{"formula": "copper zinc tin sulfide (Cu2ZnSnS4)", "sg": "#121", "xc": "DFT (r2SCAN)", "rms atomic displacement of copper per Cartesian direction at 298 K [Å]": 0.125, "rms atomic displacement of zinc per Cartesian direction at 298 K [Å]": 0.106, "rms atomic displacement of tin per Cartesian direction at 298 K [Å]": 0.091, "rms atomic displacement of sulfur per Cartesian direction at 298 K [Å]": 0.095}
{"formula": "BiRuS", "sg": "#14", "xc": "DFT (r2SCAN)", "rms atomic displacement of bismuth per Cartesian direction at 298 K [Å]": 0.064, "rms atomic displacement of ruthenium per Cartesian direction at 298 K [Å]": 0.057, "rms atomic displacement of sulfur per Cartesian direction at 298 K [Å]": 0.066}
{"formula": "β-gallium oxyhydroxide", "xc": "DFT (r2SCAN)", "rms atomic displacement of gallium per Cartesian direction at 298 K [Å]": 0.061, "rms atomic displacement of oxygen per Cartesian direction at 298 K [Å]": 0.067, "rms atomic displacement of hydrogen per Cartesian direction at 298 K [Å]": 0.121}
{"formula": "ZnNiScO4", "sg": "#15", "xc": "r2SCAN+U", "rms atomic displacement of zinc per Cartesian direction at 298 K [Å]": 0.076, "rms atomic displacement of nickel per Cartesian direction at 298 K [Å]": 0.061, "rms atomic displacement of scandium per Cartesian direction at 298 K [Å]": 0.070, "rms atomic displacement of oxygen per Cartesian direction at 298 K [Å]": 0.073}
{"formula": "BaTb2O4", "sg": "#62", "xc": "DFT (r2SCAN)", "rms atomic displacement of barium per Cartesian direction at 298 K [Å]": 0.080, "rms atomic displacement of terbium per Cartesian direction at 298 K [Å]": 0.066, "rms atomic displacement of oxygen per Cartesian direction at 298 K [Å]": 0.082}
{"formula": "CsErCdTe3", "sg": "#63", "xc": "r2SCAN+rVV10", "rms atomic displacement of cesium per Cartesian direction at 298 K [Å]": 0.159, "rms atomic displacement of erbium per Cartesian direction at 298 K [Å]": 0.115, "rms atomic displacement of cadmium per Cartesian direction at 298 K [Å]": 0.133, "rms atomic displacement of tellurium per Cartesian direction at 298 K [Å]": 0.117}
{"formula": "AmAsO4", "sg": "I41/a", "xc": "DFT (r2SCAN)", "rms atomic displacement of americium per Cartesian direction at 298 K [Å]": 0.067, "rms atomic displacement of arsenic per Cartesian direction at 298 K [Å]": 0.060, "rms atomic displacement of oxygen per Cartesian direction at 298 K [Å]": 0.083}
{"formula": "CaMoN3", "sg": "#12", "xc": "DFT (r2SCAN)", "rms atomic displacement of calcium per Cartesian direction at 298 K [Å]": 0.085, "rms atomic displacement of molybdenum per Cartesian direction at 298 K [Å]": 0.065, "rms atomic displacement of nitrogen per Cartesian direction at 298 K [Å]": 0.085}
{"formula": "PbDyCuSe3", "sg": "Pnma", "xc": "DFT (r2SCAN)", "rms atomic displacement of lead per Cartesian direction at 298 K [Å]": 0.176, "rms atomic displacement of dysprosium per Cartesian direction at 298 K [Å]": 0.097, "rms atomic displacement of copper per Cartesian direction at 298 K [Å]": 0.130, "rms atomic displacement of selenium per Cartesian direction at 298 K [Å]": 0.100}
{"formula": "SmCdGa", "sg": "#189", "xc": "DFT (r2SCAN)", "rms atomic displacement of samarium per Cartesian direction at 298 K [Å]": 0.083, "rms atomic displacement of cadmium per Cartesian direction at 298 K [Å]": 0.095, "rms atomic displacement of gallium per Cartesian direction at 298 K [Å]": 0.089}
{"formula": "calcium chloride hydroxide (Ca(OH)Cl)", "sg": "#186", "xc": "DFT (r2SCAN)", "rms atomic displacement of calcium per Cartesian direction at 298 K [Å]": 0.111, "rms atomic displacement of oxygen per Cartesian direction at 298 K [Å]": 0.108, "rms atomic displacement of hydrogen per Cartesian direction at 298 K [Å]": 0.185, "rms atomic displacement of chlorine per Cartesian direction at 298 K [Å]": 0.118}
{"formula": "AgCuAl2O4", "sg": "#187", "xc": "DFT (r2SCAN)", "rms atomic displacement of silver per Cartesian direction at 298 K [Å]": 0.074, "rms atomic displacement of copper per Cartesian direction at 298 K [Å]": 0.088, "rms atomic displacement of aluminum per Cartesian direction at 298 K [Å]": 0.060, "rms atomic displacement of oxygen per Cartesian direction at 298 K [Å]": 0.064}
{"formula": "olivine-type Ca2SnS4", "xc": "r2SCAN+rVV10", "rms atomic displacement of calcium per Cartesian direction at 298 K [Å]": 0.117, "rms atomic displacement of tin per Cartesian direction at 298 K [Å]": 0.105, "rms atomic displacement of sulfur per Cartesian direction at 298 K [Å]": 0.116}
{"formula": "CuMnHfS4", "sg": "#74", "xc": "DFT (r2SCAN)", "rms atomic displacement of copper per Cartesian direction at 298 K [Å]": 0.107, "rms atomic displacement of manganese per Cartesian direction at 298 K [Å]": 0.096, "rms atomic displacement of hafnium per Cartesian direction at 298 K [Å]": 0.096, "rms atomic displacement of sulfur per Cartesian direction at 298 K [Å]": 0.091}
{"formula": "rubidium tetrabromoaurate (RbAuBr4)", "sg": "#14", "xc": "r2SCAN+rVV10", "rms atomic displacement of rubidium per Cartesian direction at 298 K [Å]": 0.194, "rms atomic displacement of gold per Cartesian direction at 298 K [Å]": 0.148, "rms atomic displacement of bromine per Cartesian direction at 298 K [Å]": 0.183}
{"formula": "Hf3Nb2Ga3", "sg": "#193", "xc": "DFT (r2SCAN)", "rms atomic displacement of hafnium per Cartesian direction at 298 K [Å]": 0.066, "rms atomic displacement of niobium per Cartesian direction at 298 K [Å]": 0.061, "rms atomic displacement of gallium per Cartesian direction at 298 K [Å]": 0.071}
{"formula": "MnRh2Se4", "sg": "#227", "xc": "DFT (r2SCAN)", "rms atomic displacement of manganese per Cartesian direction at 298 K [Å]": 0.092, "rms atomic displacement of rhodium per Cartesian direction at 298 K [Å]": 0.072, "rms atomic displacement of selenium per Cartesian direction at 298 K [Å]": 0.080}
{"formula": "gadolinium pyrogermanate (Gd2Ge2O7)", "sg": "#92", "xc": "DFT (r2SCAN)", "rms atomic displacement of gadolinium per Cartesian direction at 298 K [Å]": 0.069, "rms atomic displacement of germanium per Cartesian direction at 298 K [Å]": 0.067, "rms atomic displacement of oxygen per Cartesian direction at 298 K [Å]": 0.093}
{"formula": "K3TaS4", "sg": "#62", "xc": "r2SCAN+rVV10", "rms atomic displacement of potassium per Cartesian direction at 298 K [Å]": 0.173, "rms atomic displacement of tantalum per Cartesian direction at 298 K [Å]": 0.120, "rms atomic displacement of sulfur per Cartesian direction at 298 K [Å]": 0.158}
{"formula": "black dioptase (copper metasilicate)", "xc": "DFT (r2SCAN)", "rms atomic displacement of copper per Cartesian direction at 298 K [Å]": 0.082, "rms atomic displacement of silicon per Cartesian direction at 298 K [Å]": 0.073, "rms atomic displacement of oxygen per Cartesian direction at 298 K [Å]": 0.094}
{"formula": "podlesnoite (BaCa2(CO3)2F2)", "xc": "DFT (r2SCAN)", "rms atomic displacement of barium per Cartesian direction at 298 K [Å]": 0.094, "rms atomic displacement of calcium per Cartesian direction at 298 K [Å]": 0.086, "rms atomic displacement of carbon per Cartesian direction at 298 K [Å]": 0.086, "rms atomic displacement of oxygen per Cartesian direction at 298 K [Å]": 0.104, "rms atomic displacement of fluorine per Cartesian direction at 298 K [Å]": 0.110}
{"formula": "Ba2SiSe4", "sg": "P21/m", "xc": "r2SCAN+rVV10", "rms atomic displacement of barium per Cartesian direction at 298 K [Å]": 0.123, "rms atomic displacement of silicon per Cartesian direction at 298 K [Å]": 0.106, "rms atomic displacement of selenium per Cartesian direction at 298 K [Å]": 0.124}
{"formula": "TmTaO4", "sg": "P2/c", "xc": "DFT (r2SCAN)", "rms atomic displacement of thulium per Cartesian direction at 298 K [Å]": 0.062, "rms atomic displacement of tantalum per Cartesian direction at 298 K [Å]": 0.055, "rms atomic displacement of oxygen per Cartesian direction at 298 K [Å]": 0.075}
{"formula": "YCoC", "sg": "#131", "xc": "DFT (r2SCAN)", "rms atomic displacement of yttrium per Cartesian direction at 298 K [Å]": 0.071, "rms atomic displacement of cobalt per Cartesian direction at 298 K [Å]": 0.077, "rms atomic displacement of carbon per Cartesian direction at 298 K [Å]": 0.073}